At the HSE06 ΔSCF on r2SCAN+rVV10 geometries level, a Co atom (bonded to 4 C and Co, and to N and Si of the surface) of intact adsorbed dicobalt hexacarbonyl tert-butylacetylene on bare β-Si3N4 (0001) surface (adsorbed at an areal density of 0.67/nm²) (remark: its lab check passed, but had no case like this; the surface is metastable, as it has a lower form; partly dissociated, with a bond stretched by over 18%; its calibration, in a metal, may not carry over; at best metastable, as a reacted form is lower; a bond of the surface opens; less sure for a transition metal in a compound) shows an E_B(Co 2p3/2) (adsorbate-free surface E_vac = 0, calibrated to one experimental line) of 785.56 eV. At the HSE level, the (Ge_Si + Au_Si) complex in diamond cubic silicon (space group Fd-3m) (charge +1, spin 1, about Cs symmetry, nucleus: Si with 4 Si at 2.35 to 2.36 Å, 5.95 Å from the atom with the most spin, mean of 2 alike) (remark: the ground state is unsure; the isotropic part lacks core polarization) shows an eigenvalue of A(²⁹Si) closest to zero of -6.67 MHz, a ²⁹Si hyperfine parameter A_2 (principal values ordered by magnitude) of -6.91 MHz and a ²⁹Si principal hyperfine coupling constant of largest magnitude of -14.1 MHz. At the RPBE//r2SCAN+rVV10 level, the ligand transfer Cl* + Zn(CH3)2 → CH3* + ZnCl(CH3), which hands CH3 to a top Hf atom (originally bonded to 4 O and 3 Cl) on chlorinated (-111)-oriented slab of monoclinic HfO2 with 9.2 × 10¹⁴ chlorine atoms per cm² (cell area 1.31 nm²) (remark: not checked against measurements; a far lower form of the product probably exists; includes the strain of a crowded layer) shows an energy of reaction from the isolated reactants to the adsorbed products, without desorption of 1.53 eV. At the r²SCAN level, rock salt ZnO with S on 2.08% of the anion sites (fully relaxed Zn48O47S supercell) (remark: the same calculation in r2SCAN+rVV10 missed its lab check) shows a relative energy with respect to the wurtzite phase of 226.8 meV per formula unit. According to PBEsol on r2SCAN+rVV10 geometries, a t-Hf0.5Zr0.5O2 (001) slab in vacuum (P42/nmc, 6 cation layers) (hkl relative to a 3.6 Å × 3.6 Å × 5.2 Å cell, alternating Hf and Zr cation planes, each surface covered with 2 HF per 26 Å² cell) (remark: not checked against measurements; the bare film is only metastable; it may have no barrier to the lower form; only metastable) has an energy of adsorption on the initially bare film, per HF (negative when energetically favoured) of -1.557 eV. According to HSE, the (N_i + Ge_Ga) complex in wurtzite gallium nitride (charge +1, spin 1/2, about C1 symmetry, nucleus: Ga with 4 N at 1.93 to 1.95 Å, 4.54 Å from the atom with the most spin) has a ⁶⁹Ga quadrupolar coupling constant C_Q of -5.10 MHz, a quadrupolar asymmetry parameter η_Q of 0.37, a net spin within the atom's Voronoi cell of 0.004 electrons, a N_s↑ − N_s↓ in the atom's PAW sphere of 0.001 electrons, an atomic p spin population ρ_p (PAW sphere) of 0.003 electrons and a N_d↑ − N_d↓ in the atom's PAW sphere of 0.001 electrons. According to harmonic transition-state theory on rev-vdW-DF2, the reaction HCN* → CN* + H* on Ir(111) precovered with 6.8 CN per nm² (1.03 nm² cell) (remark: this method missed its lab check on clean surfaces' barriers; the barrier may be too high, as the path starts above the reactants' lowest state; the layer rearranges into a higher form than its reference, and a lower one may exist; the search may have missed a lower arrangement of the layer) has a log10 of the forward rate coefficient in s⁻¹ at 200 °C of -5.7, a log10 of the forward rate coefficient in s⁻¹ at 300 °C of -2.3, a log10 of the forward rate coefficient in s⁻¹ at 400 °C of 0.0 and a log₁₀ of the reaction probability per gas-surface collision at 300 °C, without blocking by the layer of -6.6. At the PBEsol on HSE06 geometries level, the (In_Sn + F_O) complex in rutile tin dioxide (charge +1, spin 1/2, about Cs symmetry, nucleus: Sn with 5 O at 2.00 to 2.06 Å and 1 F at 2.17 Å, 3.91 Å from the atom with the most spin) shows a net spin within the atom's Voronoi cell of -0.001 electrons. At the r²SCAN level, NiAl (nickel monoaluminide) (space group Pm-3m) (sheared along [11-1] on (112), cell otherwise free to relax) (remark: past the first instability in r2SCAN) shows a bond distance r_Ni–Al (bond with the largest elongation, shear strain 14%) of 2.574 Å, a bond distance r_Ni–Al (bond with the largest elongation, shear strain 17.5%) of 2.618 Å, a bond distance r_Ni–Al (bond with the largest elongation, shear strain 21%) of 2.671 Å, a bond distance r_Ni–Al (bond with the largest elongation, shear strain 24.5%) of 2.732 Å, a bond distance r_Ni–Al (bond with the largest elongation, shear strain 28%) of 2.799 Å and a bond distance r_Ni–Al (bond with the largest elongation, shear strain 31.5%) of 2.872 Å. According to PBE0-D3(BJ)//ωB97X-D3(BJ), the gas-phase dissociative ionization e⁻ + Cu(nacnac)(NCMe) → Cu(NCMe)⁺ + nacnac + 2 e⁻ (NCMe: acetonitrile, nacnac: N,N'-dimethyl-2,4-pentanediiminato) (remark: not checked against measurements) has a thermochemical threshold at 0 K of 9.57 eV. At the HSE06 on r2SCAN geometries level, an O atom (bonded to 3 Ga; 3.55 Å from the defect) at an O vacancy holding one H (charge +1; as H on metal; the missing O was bonded to 1 In and 2 Ga; nearest metals Ga at 1.9 Å, In at 2.2 Å, Ga at 2.3 Å, Ga at 3.1 Å and Ga at 3.7 Å) in amorphous indium gallium oxide with an atomic In:Ga ratio of 1:2 (remark: such values missed their lab check; a learned potential made the glass) shows a C_Q(¹⁷O) of 4.34 MHz. At the r2SCAN on r2SCAN+rVV10 geometries level, an F atom (bonded to W; F-W 1.87 Å) of intact adsorbed WF6 on uncovered (111) face of aluminum (adsorbed at an areal density of 0.91/nm²) (remark: partly dissociated, with a bond stretched by over 18%; at best metastable, as a reacted form is lower) shows a Bader atomic charge q(F) in the electronic ground state of -0.59 e, a final-state Bader charge of F, including the core-hole charge of 0.03 e and a change in adsorbate Bader electron population from the ground state to the core-hole state (overestimates electron transfer) of 0.79. According to HSE06 on r2SCAN geometries, an In atom (bonded to 5 O and 1 H; to 5 O without the defect; 2.40 Å from the defect) at an O vacancy holding one H (charge -1; as H on metal; the missing O was bonded to 4 In; nearest metals In at 2.1 Å, In at 2.1 Å, In at 2.5 Å, In at 2.6 Å and In at 2.8 Å) in amorphous In-Ga-Zn oxide (In:Ga:Zn = 3:1:1) (remark: such values missed their lab check, which had only other elements; a learned potential made the glass; it may ionize in a larger cell; metals trap two of the electrons, and in HSE06 such forms are almost never as stable as charge +1) has a ¹¹⁵In quadrupolar coupling constant C_Q of -262 MHz. According to HSE06 on r2SCAN geometries, an O atom (bonded to 3 In and 1 Zn; 3.02 Å from the defect) at an O vacancy (charge +2; the missing O was bonded to 1 In and 2 Ga; nearest metals Ga at 1.9 Å, Ga at 2.1 Å, In at 2.1 Å, In at 3.3 Å and Ga at 3.5 Å) in amorphous In-Ga-Zn oxide (In:Ga:Zn = 3:2:1) (remark: such values missed their lab check; a learned potential made the glass; includes a lasting rearrangement of the glass) has a C_Q(¹⁷O) of 3.58 MHz. At the HSE06-D3(BJ) on r2SCAN+rVV10 geometries level, an antiparallel bilayer of GaSe-type AlS on HfS2 midway between AbC AccA and AbC BaaB stacking (stacking order: bottom → top, anions: uppercase, in-plane lattices: strained to match) (remark: not checked against measurements) shows an electrostatic potential jump from the vacuum below to the vacuum above of 17.9 mV. At the rev-vdW-DF2 level, the band of the torsion of OH bonded to Si (one mode per cell) at the reacting site before the step Hf-O-H* + ZrCl4 → Hf-O-ZrCl3* + HCl (earlier: HfCl4 binds at O-H and loses Cl as HCl, then H2O replaces the grafted group's Cl with OH, releasing HCl (three times)) on OH-terminated α-cristobalite SiO2(101) with 4.9 single Si-OH groups per nm² (simulation cell of 1.6 nm²) (remark: not checked against measurements) shows an infrared band strength per cell for out-of-plane polarisation of 18 km/mol. According to r2SCAN with semicore states, an O atom (bonded to 3 Ga at 1.83 to 1.98 Å) in amorphous indium gallium oxide with an atomic In:Ga ratio of 1:5 (quenched sample no. 3, free of defects) (remark: such values missed their lab check; a learned potential made the glass) has a C_Q(¹⁷O) of 4.70 MHz. According to RPBE, CaAu2 (space group Imma) (remark: not checked against measurements) has a G/A (ballistic) across (001) of 0.481 ×10¹⁵ S/m², a G/A (ballistic) across (100) of 0.510 ×10¹⁵ S/m², a G/A (ballistic) across (010) of 0.357 ×10¹⁵ S/m², a G/A (ballistic) across (110) of 0.499 ×10¹⁵ S/m², a G/A (ballistic) across (101) of 0.509 ×10¹⁵ S/m² and a G/A (ballistic) across (011) of 0.423 ×10¹⁵ S/m². According to r²SCAN, the (Li_i + Be_Ga) complex in monoclinic gallium oxide (most favourable atomic arrangement for each defect charge) (remark: not checked against measurements) has a lowest eigenvalue of the elastic dipole tensor in charge state 0 (positive for lattice expansion) of -7.2 eV, a second-largest principal component of the elastic dipole tensor for charge state 0 (positive if the defect expands the lattice) of -1.0 eV and a highest principal component of the elastic dipole tensor, P_max (charge state 0, positive for expansion of the host) of 9.0 eV. According to rev-vdW-DF2, the transition state for diffusion of O into the TiN(100) surface (adsorbed oxygen at 5.6 atoms per nm² (4 per cell), only the most loosely bound atom going subsurface, between its most favorable sites on the surface and at most 2.15 Å below it) has a z(O) − z(top atoms of clean surface) of 0.62 Å, a shortest O–N distance of 1.44 Å, a shortest O–Ti distance of 1.99 Å, a distance from O to its nearest O neighbor in the adlayer of 2.91 Å and an atoms-in-molecules (AIM) charge of oxygen of -0.89 e. According to rev-vdW-DF2 with HSE06 band edges, Sb_Se in Ge4Se3S (space group P-1) (chemically ordered alloy, 2i position bonded to 3 germanium atoms at 2.57 Å on average, referenced to the pure elemental phases) (remark: not checked against measurements) has a defect formation energy at mid-gap of 1.32 eV and an equilibrium charge state for a mid-gap Fermi level of -1 e. At the PBE0-D3(BJ) on r2SCAN+rVV10 geometries level, one NO molecule in amorphous SiBCN containing 8 atomic percent hydrogen (modeled as Si28B24N54C8H10) (bottleneck geometry for a single cell: centre to nearest atom of the empty glass 1.73 Å, shortest guest–glass separation O···H 2.03 Å) (remark: not checked against measurements; the glass is a bond-switching model; the search can miss sites where the gas takes an electron or reacts; for the intact gas, which may also react with the glass; what the saddle joins is unconfirmed; the barrier is only a lower bound for its path; the top is approximate, as no saddle converged) shows a permeation activation energy E_P (maximum along the most favorable pathway through the glass, measured from the free gas) of 0.28 eV and a diffusion energy barrier ΔE_diff (top of the easiest pathway through the glass, with the lowest-energy site as zero) of 0.69 eV. At the GGA-PBEsol level, Mg substituted on the Al sublattice at the Al-terminated θ-CuAl2(001) ‖ TiN(001) coincidence interface (1 solute per 0.72 nm², 1:4 surface unit cell match, twist angle 0°, TiN strain 0.3% and 0.3%) (remark: not checked against measurements; an idealized interface, with no sites tried inside the TiN) shows an energy of the solute at its most stable segregation site minus that on a substitutional site in bulk CuAl2 of -0.08 eV. At the ωB97M-V//ωB97X-D3(BJ) level, the gas-phase abstraction Nb((CH3)3CN)(N(CH3)2)3 + CH3 → Nb((CH3)3CN)(CH3NCH2)(N(CH3)2)2 + CH4 (remark: this method missed its lab check on activation energies) shows an activation enthalpy at 298 K relative to the separated reactants on the doublet surface of 33.2 kJ/mol. According to HSE06 on r2SCAN geometries, α-Ga2O3 (R-3c) doped with Ta on 6.25% of the Ga sites (2.6×10²¹ cm⁻³) (without spin-orbit coupling, periodic arrangement of neutral dopant atoms, undoped bulk r2SCAN cell dimensions) (remark: not checked against measurements; dopant states pin the Fermi level, so the carrier count is an estimate) has a penetration of the Fermi level into the rigid conduction band of the undoped host filled with as many electrons of 0.486 eV and a D(E_F) for rigid bands of the pure host at matched electron density of 7.9e+20 per eV per cm³. At the vdW-DF2 level, SiHMe3 adsorbed on bare θ-TaN(0001), ending in Ta (coverage 1.12 per nm², reacted: split into SiC3H9 (on Ta) and H (on Ta), 1 Si-H bond opened) (remark: the same calculation in r2SCAN+rVV10 missed its lab check; the surface is metastable, as it has a lower form; other products may be lower) shows an energy change on reactive adsorption of the gas-phase molecule (negative if exothermic) of -1.71 eV. At the r2SCAN-D4//ωB97X-D3(BJ) level, the gas-phase GaHF2···BH3 adduct formed prior to ligand exchange to GaH2F and BH2F (in the singlet electronic state) (remark: not checked against measurements) shows a H_rel (298 K, separated reactants as zero) of -118.9 kJ/mol. At the HSE06 (partly with r2SCAN force constants) + T-matrix and Boltzmann transport level, C_Zr in baddeleyite (zirconia) (1×10²⁰ cm⁻³ neutral defects, carbon relaxed off-site into a vacancy–interstitial-like configuration) (remark: the same calculation in r2SCAN missed its lab check; the host's anharmonic force constants fit less well than usual) shows a mean phonon-defect scattering rate τ⁻¹ at 8 THz from the mass perturbation V_M alone of 54 ns⁻¹. At the r²SCAN level, an O vacancy near the interface of SiO2 on GaN(1-100) (2.3 Å into the amorphous SiO2 from interface 1, at a site bonded to 2 Si, Fermi level at the VBM of GaN, against O2 molecules) (remark: one site in one model; not checked against measurements) shows a defect formation energy in charge state +2 of 3.91 eV, a defect formation energy in charge state +1 of 5.16 eV and a defect formation energy in charge state 0 of 5.58 eV. According to GGA-PBEsol, a 2-atom Bi cluster on Pt(111) (lowest form found, unreacted with the surface) (remark: the same calculation in r2SCAN+rVV10 missed its lab check) has an E_b = [n E_adatom/slab − E_cluster/slab − (n − 1) E_slab]/n of -0.20 eV, an energy cost of splitting off one atom as an isolated adatom of -0.40 eV and a binding energy per atom relative to free atoms (positive = bound) of 4.59 eV. According to HSE06-D3(BJ)//r2SCAN+rVV10, the etch step *Al + *OH + HF(g) → *Al-F + H2O(g) (HF turning OH into H2O; once the site has reacted with 1 HF) on bare (1-102) surface of α-Al2O3 (in-plane cell area of 1.22 nm²) (remark: not checked against measurements) has an E_ads = E(surface + reactant) − E(surface) − E(reactant) of -1.39 eV, a ΔE (separated reactants → separated products) of 1.89 eV and a ΔE_rxn from isolated reactants to adsorbed products (before desorption) of -0.53 eV. At the RPBE on rescaled r2SCAN geometries level, the V_Hf–Br complex in HfN (hafnium nitride) (space group Fm-3m) (Br adjacent to 6 N and 4 Hf) (remark: not checked against measurements; the small cell strains the interstitial, raising its energy) shows an E_b of interstitial Br to the vacancy (no ZPE, E_b > 0 for attraction) of 4.67 eV and a Br–vacancy binding energy (relative to interstitial Br, positive for attraction, with r2SCAN ZPE correction) of 4.68 eV.